Calculated properties

Task: estimate the TASK result for scheelite-type strontium molybdate(VI).
Answer: calculated largest energy gap near the Fermi level 4.626 eV and calculated HOMO-LUMO energy gap ΔE<sub>HL</sub> 4.626 eV